DFT results

Within DFT (r2SCAN), SrCaHfSnO6 (space group F-43m, No. 216) is found to have a me* of 0.38 m_0. LiZr2N3 (space group Immm) was studied in DFT (r2SCAN), where its me* equals 0.39 m_0. Sn2Ge2O7 (space group P-1, No. 2) was studied in DFT (r2SCAN), where its me* equals 1.40 m_0. Within r2SCAN+rVV10, YMnInS3 (space group Pnma) is found to have a me* of 2.00 m_0. C5H9N3 (space group P212121) was studied in r2SCAN+rVV10, where its me* equals 6.50 m_0. BaAuCmSe3 (space group Cmcm, No. 63) was studied in r2SCAN+rVV10, where its me* equals 1.10 m_0. Li6HgI8 (space group Fm-3m, No. 225) was studied in r2SCAN+rVV10, where its me* equals 0.31 m_0. KSrCdBr5 (space group C2/c, No. 15) was studied in r2SCAN+rVV10, where its me* equals 0.45 m_0. Within r2SCAN+rVV10, N2O3 (space group P212121) is found to have a me* of 13.00 m_0. Within DFT (r2SCAN), Ba2PdH4 (space group Pnma) is found to have a me* of 0.95 m_0. C8H7N3O3S (space group P-1, No. 2) was studied in r2SCAN+rVV10, where its me* equals 6.30 m_0. Within DFT (r2SCAN), ordered K1.5Na0.5CuH3 (space group P-3m1, No. 164) is found to have a me* of 0.99 m_0. Within r2SCAN+rVV10, Rb3Tb2TmTe6 (space group C2/m, No. 12) is found to have a me* of 0.48 m_0. Within r2SCAN+rVV10, SnGeO3 (space group P21/c) is found to have a me* of 0.59 m_0. Ag2Co3(P2O7)2 (space group P-1, No. 2) was studied in r2SCAN+U, where its me* equals 0.86 m_0. PrPS (space group Pnma) was studied in DFT (r2SCAN), where its me* equals 0.33 m_0.